Computed values

Crystal  System  Theory  Remark  Result
β-Si3N4(0001) with 6.0 NH2 and 6.0 NH per nm²  reaction N-H* + Ga(NMe2)3 → N-Ga(NMe2)2* + HNMe2 (first ligand exchange), 1.50 nm² cell  RPBE//r²SCAN+rVV10  not checked against measurements  adsorption energy prior to reaction (negative values indicate binding) 0.49 eV; net energy change from isolated reactants to isolated products 0.12 eV; reaction energy ΔE at the best site sampled, with reactants and products at infinite separation 0.28 eV; ΔE (separated reactants → adsorbed products, before desorption) 0.09 eV; gaseous product desorption energy 0.02 eV
clean (2×2)-reconstructed AlN(000-1) with aluminum adatoms  reaction B(C2H5)3(g) → B(C2H5)2* + C2H5* (dissociative adsorption; B(C2H5)2 goes to the N rest atom and C2H5 to the Al adatom) at an adatom and the nearest rest atom (bare Al and bare N), 1.00 nm² surface cell  RPBE//r²SCAN+rVV10  not checked against measurements  adsorption energy prior to reaction, negative for binding 0.26 eV; energy of the product relative to the separated reactants -1.51 eV
clean monoclinic HfO2(-111)  reaction H2 → H* + H* (dissociative adsorption), 1.31 nm² supercell  HSE06-D3(BJ)//r²SCAN+rVV10  not checked against measurements  adsorption energy prior to reaction (negative values indicate binding) -0.21 eV; energy of reaction from isolated reactants to product 0.08 eV; reaction energy referenced to the separated reactants, for the most favourable site found -0.02 eV
F-terminated α-Al2O3(0001) (10.2 F/nm²)  ligand transfer F* + In(CH3)3 → CH3* + InF(CH3)2, which hands CH3 to a top Al atom (originally bonded to 2 O and 2 F), 1.37 nm² surface cell  ωB97M-V//r²SCAN+rVV10  not checked against measurements; the starting site has a lower form  pre-reaction adsorption energy, negative for a bound state -1.29 eV; energy of reaction between the separated reactants and the separated products 0.39 eV; reaction energy before product desorption, relative to the separated reactants -1.37 eV; E_des of the gaseous product 1.76 eV
H-passivated Si(111)  reaction GeH3(g) + H* → GeH4(g) (abstraction by a radical) at a surface Si atom, 1.15 nm² surface cell  RPBE//r²SCAN+rVV10  not checked against measurements  adsorption energy prior to reaction, negative for binding 0.16 eV; E(separated products) − E(separated reactants) -0.26 eV; reaction energy ΔE, separated reactants → adsorbed products (before desorption) -0.16 eV; product desorption energy -0.10 eV
SiO2(0001) (α-quartz, bare, siloxane termination)  reaction SiH2(NEt2)2 → SiH2(NEt2)* + NEt2* (dissociative adsorption), 1.44 nm² supercell  rev-vdW-DF2//r²SCAN+rVV10  not checked against measurements  adsorption energy prior to reaction (negative values indicate binding) -0.55 eV
InSb (110) surface, otherwise clean  reaction AsH3(g) + Cl* → AsH2* + HCl(g) (exchange with a surface group; the molecule's H atom bonds to the surface group's Cl atom, and the rest of the molecule stays on the surface) at a surface In atom, Sb-H at a neighbouring site, 1.80 nm² periodic surface cell  RPBE//r²SCAN+rVV10  not checked against measurements  adsorption energy prior to reaction, negative for binding -0.08 eV; E(separated products) − E(separated reactants) 0.56 eV; reaction energy ΔE, separated reactants → adsorbed products (before desorption) 0.60 eV; product desorption energy -0.04 eV
bare GaN(10-10)  reaction InMe3 → InMe2* + Me* (dissociative adsorption), 0.99 nm² supercell  rev-vdW-DF2//r²SCAN+rVV10  not checked against measurements  adsorption energy prior to reaction (negative values indicate binding) -1.50 eV; energy of reaction from isolated reactants to product -2.36 eV; reaction energy referenced to the separated reactants, for the most favourable site found -2.45 eV
clean (110) face of GeO2 in the tetragonal rutile structure  etch step *Ge + *OH + HBr(g) → *Ge-Br + H2O(g) (HBr turning OH into H2O; once the site has reacted with 1 HBr), 1.07 nm² surface cell  r²SCAN+rVV10  not checked against measurements; sensitive to the slab's thickness  pre-reaction adsorption energy (negative = favorable) -0.61 eV; net energy change from isolated reactants to isolated products 1.53 eV; energy of the separated products relative to the separated reactants for the best site found 0.74 eV; energy of the adsorbed products relative to the separated reactants -0.75 eV
Ge(111), with one H on each top Ge atom  etch step (*Ge)SiHCl2 + H(g) → *Ge• + SiH2Cl2(g) (H• breaking the last Si-Ge back bond, from the Si side), 1.25 nm² cell  rev-vdW-DF2//r²SCAN+rVV10  not checked against measurements  pre-reaction adsorption energy, negative for a bound state -0.03 eV; lowest reaction energy found among the sites, separated reactants to separated products -1.25 eV
(110)-oriented ZnF2 surface  ligand transfer F* + AlCl(CH3)2 → CH3* + AlFCl(CH3), which hands CH3 to a top Zn atom (originally bonded to 5 F; already with 1 CH3 in place of as many F), 1.65 nm² surface cell  r²SCAN+rVV10  not checked against measurements  pre-reaction adsorption energy, negative for a bound state -2.22 eV; reaction energy before product desorption, relative to the separated reactants -1.31 eV
GaAs(110) clean surface  reaction PH3(g) → PH2* + H* (dissociative adsorption; PH2 goes to the Ga atom and H to the P atom) at two bonded surface atoms (bare Ga and bare P), 1.35 nm² surface cell  r²SCAN+rVV10  not checked against measurements  adsorption energy prior to reaction, negative for binding -0.84 eV; energy of the product relative to the separated reactants -0.90 eV
β-ZrF4(100) plus one ZrF4 formula unit  ligand transfer F* + AlCl(CH3)2 → Cl* + AlF(CH3)2, which hands Cl to the added Zr atom (originally bonded to 6 F; already with 2 Cl in place of as many F), 1.54 nm² surface cell  rev-vdW-DF2//r²SCAN+rVV10  not checked against measurements  pre-reaction adsorption energy, negative for a bound state -1.42 eV; energy of reaction between the separated reactants and the separated products 0.12 eV; reaction energy before product desorption, relative to the separated reactants -0.80 eV; E_des of the gaseous product 0.92 eV; reaction energy from the separated reactants to the separated products, in the surface's lowest form found 0.01 eV
hydroxylated (0001) slab of hexagonal La2O3 bearing 10.0 OH per square nanometer of surface  reaction O-H* + TaCl5 → O-TaCl4* + HCl (first ligand exchange), 1.20 nm² surface cell  r²SCAN+rVV10  not checked against measurements; other bonds change too  adsorption energy prior to reaction, negative for binding -4.10 eV
(10-14)-oriented NiCl2 surface  ligand transfer Cl* + Zn(CH3)2 → CH3* + ZnCl(CH3), which hands CH3 to a top Ni atom (originally bonded to 5 Cl), 1.44 nm² surface cell  HSE06-D3(BJ)//r²SCAN+rVV10  not checked against measurements  pre-reaction adsorption energy, negative for a bound state -0.63 eV
diamond(100)-(2×1), with one H on each dimer atom  etch step (*C)2(*CH)CH + HF(g) → (*C)2CHF + *CH2 (HF breaking the C-C dimer bond), 1.01 nm² surface cell  HSE06-D3(BJ)//r²SCAN+rVV10  not checked against measurements  pre-reaction adsorption energy (negative = favorable) -0.14 eV; E(product) − E(separated reactants) 1.53 eV
bixbyite-structure In2O3(111) surface hydroxylated with 3.4 bridge-bonded OH per nm²  reaction O-Ga(NMe2)2* + H2O → O-Ga(NMe2)(OH)* + HNMe2 (co-reactant's ligand exchange; following O-H* + Ga(NMe2)3 → O-Ga(NMe2)2* + HNMe2; the grafted Ga is bonded to two O of the surface), 1.78 nm² surface cell  HSE06-D3(BJ)//r²SCAN+rVV10  not checked against measurements  adsorption energy prior to reaction, negative for binding -1.17 eV; E(separated products) − E(separated reactants) -0.07 eV; overall reaction energy at the best site found, separated reactants to separated products -0.13 eV; reaction energy ΔE, separated reactants → adsorbed products (before desorption) -0.94 eV; product desorption energy 0.87 eV
fluorinated β-Ga2O3(010), with 2.9 terminal F and 8.7 bridging F per nm²  etch step *GaF2 + HCl(g) → *GaF2-Cl + H (on 1 O) (HCl splitting its H-Cl bond), at a site with one Ga that starts bonded to F at 1.75, F at 1.99, O at 1.87, O at 1.87 and O at 2.05 Å, 1.37 nm² cell  r²SCAN+rVV10  not checked against measurements; the surface is metastable, as it has a lower form  pre-reaction adsorption energy (negative = favorable) -0.76 eV; E(product) − E(separated reactants) -0.75 eV
GaAs(110) clean surface  reaction AsH3(g) → AsH2* + H* (dissociative adsorption; AsH2 goes to the Al atom and H to the As atom) at two bonded surface atoms (bare Al and bare As), 1.35 nm² surface cell  rev-vdW-DF2//r²SCAN+rVV10  not checked against measurements  adsorption energy prior to reaction, negative for binding -0.64 eV; energy of the product relative to the separated reactants -0.24 eV; energy of the product at the best site found, relative to the separated reactants -0.75 eV
Cl-covered Ge(001)-2×1  reaction SiH2(g) + Cl* → SiH2Cl* (insertion in a surface bond) at a surface Sn atom next to Ge, 2.56 nm² cell  ωB97M-V//r²SCAN+rVV10 with a CCSD(T) cluster correction  not checked against measurements; a structure isn't fully relaxed  adsorption energy prior to reaction, negative for binding -1.50 eV; energy of the product relative to the separated reactants -3.10 eV
Si0.5Ge0.5(100)-(2×1), with one H on each dimer atom  etch step H2O2(g) → H2O (near the surface, with no covalent bond to it) + O (on its neighbour Si and a further Si), with the surface's Si-Si parted (the first reaction of H2O2 near the Ge-Si back bond of (*Si)2(*SiH)GeH), near the site: one Si atom starts bonded to Si at 2.35, Ge at 2.38, Ge at 2.40, Ge at 2.41 Å, 1.22 nm² cell  HSE06-D3(BJ)//r²SCAN+rVV10 with a ωB97M-V cluster correction  not checked against measurements; one random arrangement of the alloy  pre-reaction adsorption energy, negative for a bound state -0.26 eV; E(product) − E(separated reactants) -5.20 eV
(100)-oriented HfF4 surface  ligand transfer F* + CH3COOH → CH3COO* + HF, which hands CH3COO to a top Hf atom (originally bonded to 6 F), 1.52 nm² surface cell  RPBE//r²SCAN+rVV10  not checked against measurements  pre-reaction adsorption energy, negative for a bound state -0.67 eV; reaction energy before product desorption, relative to the separated reactants 0.32 eV; reaction energy from the separated reactants to the separated products, in the surface's lowest form found 0.11 eV
bare NiO(100) surface  etch step *Ni + *OH + HF(g) → *Ni-F + H2O(g) (HF turning OH into H2O; once the site has reacted with 1 HF), 1.38 nm² surface cell  ωB97M-V//r²SCAN+rVV10  not checked against measurements; no Hubbard U  pre-reaction adsorption energy, negative for a bound state -1.20 eV; energy of reaction between the separated reactants and the separated products 0.27 eV
clean InAs(001)-β2(2×4)  reaction PH2C(CH3)3(g) → PHC(CH3)3* + H* (dissociative adsorption; PHC(CH3)3 goes to the In atom and H to the As atom) at a threefold atom at the trench's edge and the dimer atom that it bears (bare In and bare As), 2.96 nm² surface cell  HSE06-D3(BJ)//r²SCAN+rVV10  not checked against measurements  adsorption energy prior to reaction, negative for binding -1.37 eV; energy of the product relative to the separated reactants -0.91 eV